Computed values

With PET-MAD-S 1.6 (machine-learned potential), we obtain for orthorhombic NiCoB2 (Amm2) (+3% isotropic strain within the (001) plane) a strain energy of 17.58 meV atom⁻¹ and an avg. in-plane stress (+ = tension) of 11.69 GPa. With PET-OMat-S (machine-learned potential), we obtain for Cs3Cu8Se6 (C2/m) (-0.5% biaxial strain in the (001) plane) a strain energy of 0.292 meV atom⁻¹ and an avg. in-plane stress (+ = tension) of -0.404 GPa. Calculations on cubic GeSn5N8 (F-43m) (ε = +3% along [001], all other strain components zero) with SCAN yield a strain energy of 9.739 meV atom⁻¹ and a uniaxial tensile stress (negative in compression) of 8.447 GPa. Calculations on monoclinic Ga4In4SSe7 (Pm) (ε_[010] = +2.4%, uniaxial) with PBE+D3(BJ) yield a strain energy of 2.911 meV atom⁻¹ and a uniaxial tensile stress (negative in compression) of 1.484 GPa. Calculations on rhombohedral Al2YLaO6 (R32) (ε_[0001] = -2%, uniaxial) with PET-MAD-S 1.6 (machine-learned potential) yield a strain energy of 4.877 meV atom⁻¹ and a uniaxial tensile stress (negative in compression) of -7.468 GPa. With GFN1-xTB (tight binding), we obtain for rhombohedral AlGa3O6 (R3) (-3% isotropic strain within the (0001) plane) a strain energy of 18.60 meV atom⁻¹ and an avg. in-plane stress (+ = tension) of -10.02 GPa. With DFT-PBE, we obtain for monoclinic Ti2WTa4C7 (Cm) (ε_biax = -2.4% in the (001) plane, all other strains zero) a strain energy of 30.75 meV atom⁻¹ and an avg. in-plane stress (+ = tension) of -19.86 GPa. Calculations on T2-MgAl2C2 (P-3m1) (-1.2% biaxial strain in the (0001) plane) with MACE-MPA-0+D3(BJ) (machine-learned potential) yield a strain energy of 4.536 meV atom⁻¹ and an avg. in-plane stress (+ = tension) of -5.534 GPa. Calculations on tetragonal VTiO4 (P-421m) (ε_biax = +3% in the (100) plane, all other strains zero) with MACE-MPA-0 (machine-learned potential) yield a strain energy of 23.52 meV atom⁻¹ and an avg. in-plane stress (+ = tension) of 8.974 GPa. Calculations on rhombohedral Ta2LiKO6 (R3) (-0.75% isotropic strain within the (0001) plane) with DFT-PBEsol yield a strain energy of 0.972 meV atom⁻¹ and an avg. in-plane stress (+ = tension) of -1.294 GPa. Calculations on hexagonal Ru7B3 (P63mc) (+1% isotropic strain within the (10-10) plane) with PET-MAD-S 1.6 (machine-learned potential) yield a strain energy of 2.764 meV atom⁻¹ and an avg. in-plane stress (+ = tension) of 3.900 GPa. Calculations on AlTi4N3 MAX phase (ε_[11-20] = -2.4%, uniaxial) with DFT-PBE yield a strain energy of 7.078 meV atom⁻¹ and a uniaxial tensile stress (negative in compression) of -8.450 GPa. With SevenNet-l3i5 (machine-learned potential), we obtain for rutile SnO2 (P42/mnm) (-1% isotropic strain within the (001) plane) a strain energy of 2.102 meV atom⁻¹ and an avg. in-plane stress (+ = tension) of -2.705 GPa. With DFT-PBEsol, we obtain for orthorhombic SnMg14Sb (Amm2) (-2.4% isotropic strain within the (001) plane) (remark: doubtful) a strain energy of 7.942 meV atom⁻¹. With PET-OMat-S (machine-learned potential), we obtain for orthorhombic Sn4NbSc (F222) (+3% isotropic strain within the (010) plane) a strain energy of 21.78 meV atom⁻¹ and an avg. in-plane stress (+ = tension) of 4.838 GPa. With DFT-PBEsol, we obtain for L12 Au3Ni (ε_[110] = -1.5%, uniaxial) a strain energy of 1.052 meV atom⁻¹ and a uniaxial tensile stress (negative in compression) of -1.638 GPa. Calculations on hexagonal Ge3Si (P63mc) (sheared by +4.5% between the [0001] and [1-100] axes) with DFT-PBEsol yield a strain energy of 6.012 meV atom⁻¹ and a shear stress σ_s of 1.929 GPa. Calculations on trigonal Re2BiCsO8 (P-3m1) (-1.5% isotropic strain within the (0001) plane) with PET-OMAD-S (machine-learned potential) yield a strain energy of 0.891 meV atom⁻¹ and an avg. in-plane stress (+ = tension) of -0.445 GPa. With PET-MAD-S 1.6 (machine-learned potential), we obtain for triclinic SbTiNbO6 (P-1) (+0.5% isotropic strain within the (001) plane) a strain energy of 0.368 meV atom⁻¹ and an avg. in-plane stress (+ = tension) of 0.972 GPa. With DFT-PBEsol, we obtain for Tl2Te5 (I4/m) (+1.6% biaxial strain in the (110) plane, other dimensions held) a strain energy of 2.270 meV atom⁻¹ and an avg. in-plane stress (+ = tension) of 0.735 GPa. Calculations on orthorhombic Cd3Se2Te (Cmc21) (-1% isotropic strain within the (010) plane) with DFT-PBEsol yield a strain energy of 1.766 meV atom⁻¹ and an avg. in-plane stress (+ = tension) of -0.815 GPa. With DFT-PBEsol, we obtain for tetragonal TiZrBa2O6 (P4/mmm) (ε_[001] = +3%, uniaxial) a strain energy of 9.616 meV atom⁻¹ and a uniaxial tensile stress (negative in compression) of 7.266 GPa. Calculations on trigonal Sn2GeSi (P3m1) (+0.75% isotropic strain within the (0001) plane) with LAK yield a strain energy of 1.281 meV atom⁻¹ and an avg. in-plane stress (+ = tension) of 0.959 GPa. With DFT-r2SCAN, we obtain for monoclinic WSnO5 (Cm) (+0.75% isotropic strain within the (001) plane) a strain energy of 0.930 meV atom⁻¹ and an avg. in-plane stress (+ = tension) of 1.742 GPa.